Simulation summary

* Si(111) surface with each topmost Si atom bonded to one H atom, etch step (*Si)3Si(OH) + H2O(g) → (*Si)2Si(OH)2 + *SiH (H2O breaking the Si-Si back bond), simulation box with 1.15 nm² in-plane area: HSE06-D3(BJ)//r2SCAN+rVV10 (remark: not checked against measurements) adsorption energy before reaction (negative if bound) -0.44 eV, reaction energy (from the separated reactants to the product) -0.03 eV
* low-cristobalite SiO₂(101) with 4.9 single silanol groups per square nanometre, reaction O-H* + Hf(OMe)4 → O-Hf(OMe)3* + MeOH (first ligand exchange), slab model with a 1.63 nm² lateral cell: HSE06-D3(BJ)//r2SCAN+rVV10 (remark: not checked against measurements) adsorption energy before reaction (negative if bound) -1.39 eV, reaction energy (from the separated reactants to the separated products) -1.20 eV, reaction energy (from the separated reactants to the adsorbed products, before desorption) -1.97 eV, desorption energy of the gaseous product 0.78 eV